Computed values

At the mBEEF level, the BrHK2S(010) surface (P21/m, No. 11) (film thickness 14.4 Å) shows an IP of 5.28 eV.

At the HSE12 level, As substituting for S (site 5 of 6) in WVS3Te (P3m1) (1 in 18) shows a max. atomic spin moment ms of 1.352 μ_B.

According to DFT (LDA), the antifluorite Mg2Si(111) surface (film thickness 11.0 Å) has a calculated energy gap of 0.49 eV. Experiment gives bulk Mg2Si (antifluorite, Fm-3m) a band gap of 0.77 eV (0 K, indirect).

According to PET-MAD-S 1.6 (machine-learned potential), the Si_As defect in AsSc4Se3 (I4/mmm, No. 139) (on 1 of 4 sublattice sites) has a substitutional energy of 1.30 eV.

At the DFT-r2SCAN level, Au6InSn3 (Cmc21, No. 36) shows a formation energy per atom of -0.06 eV/atom.

At the DFT-PBEsol level, the O3Re(10-10) surface (P6/mmm, No. 191) (film thickness 6.2 Å) shows a density of electronic states g(E) within roughly 0.2 eV on either side of the Fermi level of 0.321 states/eV per atom.

At the DFT-HSE06 level, the neutral Va_Te defect (next to 6 Pb) in Pb2SrTe3 (P-3m1, No. 164) (24 atoms per supercell) shows a calculated widest DOS gap near the Fermi level EF of 1.164 eV and a calculated E_gap (HOMO-LUMO) of 1.164 eV.

According to mBEEF, the Cd_Au defect (site 5 of 6) in Ag2Au10La (P-1, No. 2) (on 1 of 20 sublattice sites) has a density of electronic states g(E) within roughly 0.4 eV on either side of the Fermi level of 0.307 states/eV per atom.